Within learned potential, on a structure that it relaxed and DFT didn't, a (001)-oriented surface of N<sub>7</sub>Nb<sub>8</sub>O<sub>9</sub> (Pmm2) (slab: large) is found to have an adsorption energy of CO by a learned potential, on a structure that it relaxed and DFT didn't of -0.42 eV.
A (110)-oriented surface of PdSe<sub>3</sub>Si (P4/m) (slab: large) was studied in learned potential, on a structure that it relaxed and DFT didn't, where its adsorption energy of CO by a learned potential, on a structure that it relaxed and DFT didn't equals -0.21 eV.
Within learned potential, on a structure that it relaxed and DFT didn't, a (001)-oriented surface of AlRu<sub>2</sub>Ti (Pmma) is found to have an adsorption energy of CO by a learned potential, on a structure that it relaxed and DFT didn't of -1.83 eV.
Within learned potential, on a structure that it relaxed and DFT didn't, a (0001)-oriented surface of Ge<sub>2</sub>Hf<sub>3</sub>N<sub>2</sub> (P-3m1) (slab: large) is found to have an adsorption energy of CO by a learned potential, on a structure that it relaxed and DFT didn't of -0.08 eV.
Within learned potential, on a structure that it relaxed and DFT didn't, the (01-15) surface of ZrMo2C2 (R-3m) is found to have an adsorption energy of CO by a learned potential, on a structure that it relaxed and DFT didn't of -1.28 eV.
Within learned potential, on a structure that it relaxed and DFT didn't, a (0001)-oriented surface of RhSn (P6/mmm) is found to have an adsorption energy of CO by a learned potential, on a structure that it relaxed and DFT didn't of -1.85 eV.
A (0001)-oriented surface of MgRh<sub>2</sub>Sn<sub>2</sub> (P-3m1) was studied in learned potential, on a structure that it relaxed and DFT didn't, where its adsorption energy of CO by a learned potential, on a structure that it relaxed and DFT didn't equals -1.12 eV.
Within learned potential, on a structure that it relaxed and DFT didn't, a (10-1)-oriented surface of GaRu<sub>3</sub> (C2/m) is found to have an adsorption energy of CO by a learned potential, on a structure that it relaxed and DFT didn't of -1.86 eV.
Within learned potential, on a structure that it relaxed and DFT didn't, a (110)-oriented surface of CuIrTe<sub>4</sub> (P2/m) is found to have an adsorption energy of CO by a learned potential, on a structure that it relaxed and DFT didn't of -1.53 eV.
Within learned potential, on a structure that it relaxed and DFT didn't, a (11-20)-oriented surface of N<sub>3</sub>NbTa<sub>2</sub> (P-62m) is found to have an adsorption energy of CO by a learned potential, on a structure that it relaxed and DFT didn't of -2.07 eV.
A (10-11)-oriented surface of Ge<sub>2</sub>Nb (P6<sub>2</sub>22) was studied in learned potential, on a structure that it relaxed and DFT didn't, where its adsorption energy of CO by a learned potential, on a structure that it relaxed and DFT didn't equals -0.85 eV.
Within learned potential, on a structure that it relaxed and DFT didn't, a (001)-oriented surface of Al<sub>2</sub>Ru<sub>2</sub>Sc (I4/mmm) is found to have an adsorption energy of CO by a learned potential, on a structure that it relaxed and DFT didn't of -0.71 eV.